DFT results

crystal  symmetry  case  method  mean lateral strain ε<sub>lat</sub> [%]
Ga<sub>2</sub>PAs  P3m1, no. 156  uniaxial [0001] strain of -0.8%  LDA  0.135